{"compound": "ordered Ta0.5Nb0.5As", "space_group": "Imm2, #44", "system": "neutral Nb-site vacancy, biaxially strained by -2.4% in the (001) plane (tetragonal {001}), cell of 36 atoms, relative to the elemental phases", "method": "SOGGA11", "defect formation enthalpy ΔHf [eV]": 3.58}
{"compound": "HAlSO5", "space_group": "C2/c", "system": "neutral H interstitial, 32-atom cell, from the pure elements", "method": "HSE06", "remark": "doubtful: it includes the strain energy of another functional's geometry", "defect formation enthalpy ΔHf [eV]": 5.24}
{"compound": "VMo2TaS8", "space_group": "Pmm2, #25", "system": "neutral Mo-site vacancy (site 1 of 2), 24-atom supercell, referenced to the pure elements", "method": "r2SCAN+D3(BJ)", "defect formation enthalpy ΔHf [eV]": 5.28}
{"compound": "ZrMn6GaSn5", "space_group": "P-6m2", "system": "neutral Sn interstitial, 39-atom cell, from the pure elements", "method": "r2SCAN", "defect formation enthalpy ΔHf [eV]": 2.91}
{"compound": "Si2Te", "system": "neutral Si on the Te site in a sheet, Si-rich limit, 24-atom supercell", "method": "r2SCAN", "defect formation enthalpy ΔHf [eV]": 1.45}
{"compound": "Ta2IrB2", "space_group": "P4/mbm, #127", "system": "neutral Ir-site vacancy, 30-atom supercell, referenced to the pure elements", "method": "PET-OMAD-S (machine-learned potential)", "defect formation enthalpy ΔHf [eV]": 3.02}
{"compound": "NbCoP", "space_group": "P31m", "system": "neutral P vacancy (9-fold site), 27-atom cell, from the pure elements", "method": "MS-PBEl", "remark": "doubtful: it includes the strain energy of another functional's geometry", "defect formation enthalpy ΔHf [eV]": 2.44}
{"compound": "RaHfS3", "space_group": "Amm2, #38", "system": "neutral interstitial O, 30-atom supercell, referenced to the pure elements", "method": "PBEsol", "defect formation enthalpy ΔHf [eV]": -1.26}
{"compound": "cuprous chromite (CuCrO2)", "space_group": "C2/m, #12", "system": "neutral interstitial H, 32-atom supercell, referenced to the pure elements", "method": "HSE06", "remark": "doubtful: it includes the strain energy of another functional's geometry", "defect formation enthalpy ΔHf [eV]": 1.31}
{"compound": "Mg2OS", "space_group": "Pmmn, #59", "system": "neutral S self-interstitial, 32-atom supercell, referenced to the pure elements", "method": "LAK", "remark": "doubtful: it includes the strain energy of another functional's geometry", "defect formation enthalpy ΔHf [eV]": 2.70}
{"compound": "CaCu2Ga3", "space_group": "P6/mmm", "system": "neutral Ga-on-Cu antisite, 36-atom cell, from the pure elements", "method": "r2SCAN+D3(BJ)", "remark": "doubtful: it includes the strain energy of another functional's geometry", "defect formation enthalpy ΔHf [eV]": 0.46}
{"compound": "TiVInC", "space_group": "P6_3mc, #186", "system": "neutral Ti self-interstitial, 32-atom supercell, referenced to the pure elements", "method": "PBEsol", "defect formation enthalpy ΔHf [eV]": 5.46}
{"compound": "LaY4Se5", "space_group": "R-3m, #166", "system": "neutral Se-site vacancy (site 3 of 3), 30-atom supercell, referenced to the pure elements", "method": "PET-OMat-S (machine-learned potential)", "defect formation enthalpy ΔHf [eV]": 4.14}
{"compound": "Rh6In3B2Sn2", "space_group": "P-62m, #189", "system": "neutral In on the Sn site, 26-atom supercell, referenced to the pure elements", "method": "optB88-vdW", "remark": "doubtful: it includes the strain energy of another functional's geometry", "defect formation enthalpy ΔHf [eV]": 0.31}
{"compound": "MoPd4", "space_group": "I4/m", "system": "neutral H interstitial, 30-atom cell, Pd-rich", "method": "PET-OMAD-S (machine-learned potential)", "defect formation enthalpy ΔHf [eV]": 0.02}
{"compound": "Ir2CuAl4", "space_group": "R-3m, #166", "system": "neutral Cu-site vacancy, 49-atom supercell, referenced to the pure elements", "method": "PET-OMat-S (machine-learned potential)", "defect formation enthalpy ΔHf [eV]": 0.68}
{"compound": "Zr3TaC2N2", "space_group": "R-3m, #166", "system": "neutral N-site vacancy, 32-atom supercell, referenced to the pure elements", "method": "SevenNet-0 (machine-learned potential)", "defect formation enthalpy ΔHf [eV]": 3.13}
{"compound": "Ti3Cu", "space_group": "Pm-3n", "system": "neutral Ti-on-Cu antisite, 32-atom cell, Ti-rich", "method": "HSE06", "remark": "doubtful: it includes the strain energy of another functional's geometry", "defect formation enthalpy ΔHf [eV]": 1.57}
{"compound": "wurtzite-stannite Cu2MnSiS4", "system": "neutral Mn-site vacancy, 32-atom supercell, referenced to the pure elements", "method": "LDA", "remark": "doubtful: it includes the strain energy of another functional's geometry", "defect formation enthalpy ΔHf [eV]": 1.65}
{"compound": "Y3Sc2In2N7", "space_group": "R3m, #160", "system": "neutral In on the Sc site (site 1 of 2), 42-atom supercell, referenced to the pure elements", "method": "r2SCAN", "defect formation enthalpy ΔHf [eV]": 4.38}
{"compound": "NiAgCu4Al2", "space_group": "R3m, #160", "system": "neutral Al on the Ni site, 32-atom supercell, referenced to the pure elements", "method": "r2SCAN+rVV10", "defect formation enthalpy ΔHf [eV]": 0.34}
{"compound": "Ti6NbMoC4", "space_group": "R3m, #160", "system": "neutral Nb on the Ti site (site 2 of 2), 24-atom supercell, referenced to the pure elements", "method": "optPBE-vdW", "remark": "doubtful: it includes the strain energy of another functional's geometry", "defect formation enthalpy ΔHf [eV]": 0.37}
{"compound": "Cd2HgSeTe2", "space_group": "P3m1, #156", "system": "neutral Hg on the Cd site (next to 3 Se and 1 Te), 36-atom supercell, referenced to the pure elements", "method": "HSE06", "remark": "doubtful: it includes the strain energy of another functional's geometry", "defect formation enthalpy ΔHf [eV]": 0.84}
{"compound": "Sr2LaRh4Sb3", "space_group": "P-4m2, #115", "system": "neutral Sb-site vacancy (4-fold site), 30-atom supercell, referenced to the pure elements", "method": "r2SCAN+SOC", "remark": "doubtful: it includes the strain energy of another functional's geometry", "defect formation enthalpy ΔHf [eV]": 3.23}
{"compound": "MnBi2GeS6", "space_group": "R3, #146", "system": "neutral Bi-site vacancy (site 1 of 2), 30-atom supercell, referenced to the pure elements", "method": "PET-OMat-S (machine-learned potential)", "remark": "not the ground state", "defect formation enthalpy ΔHf [eV]": 1.57}
{"compound": "SrHfZr2N4", "space_group": "R3m, #160", "system": "neutral Hf-site vacancy, 32-atom supercell, referenced to the pure elements", "method": "r2SCAN", "defect formation enthalpy ΔHf [eV]": 4.82}
{"compound": "HgZnC4N4S4", "space_group": "P1, #1", "system": "neutral N-site vacancy, 28-atom supercell, referenced to the pure elements", "method": "r2SCAN+D4", "defect formation enthalpy ΔHf [eV]": 2.76}
{"compound": "La3RhAl3Ge2", "space_group": "P31m", "system": "neutral N interstitial, 27-atom cell, from the pure elements", "method": "r2SCAN", "defect formation enthalpy ΔHf [eV]": -0.84}
{"compound": "ordered In0.875Al0.125As", "space_group": "Pmm2, #25", "system": "neutral As on the In site (site 3 of 5), 32-atom supercell, referenced to the pure elements", "method": "MACE-MPA-0 (machine-learned potential)", "defect formation enthalpy ΔHf [eV]": 1.43}
{"compound": "MoSeTe", "space_group": "P6_3mc, #186", "system": "neutral Se-site vacancy, 24-atom supercell, referenced to the pure elements", "method": "MACE-MPA-0 (machine-learned potential)", "remark": "doubtful: it includes the strain energy of another functional's geometry", "defect formation enthalpy ΔHf [eV]": 2.76}
{"compound": "NbNiSn", "space_group": "P6_3/mmc, #194", "system": "neutral Ni-site vacancy, 36-atom supercell, referenced to the pure elements", "method": "PBEsol", "defect formation enthalpy ΔHf [eV]": 0.85}
{"compound": "PbSn4S5", "space_group": "I4, #79", "system": "neutral S on the Sn site, 30-atom supercell, referenced to the pure elements", "method": "HSE06", "remark": "doubtful: it includes the strain energy of another functional's geometry", "defect formation enthalpy ΔHf [eV]": 0.80}